Calculated properties

According to r2SCAN meta-GGA, the polar Pca2₁ phase of HfO2 with 3.12 cat.% Ca and compensating vacancies on 1.56% of O sites ((111) film at +1% biaxial strain, one quasi-random Hf31CaO63 cell, uniform polarization reversal with the polar and spacer layers swapping roles) (remark: not checked against measurements) has a ΔE between final and initial polarization states, E_final − E_initial, with dopants kept on their original sites of 13.2 meV per formula unit and a spontaneous polarisation along c, taken as half the switched charge of 46.3 μC/cm2.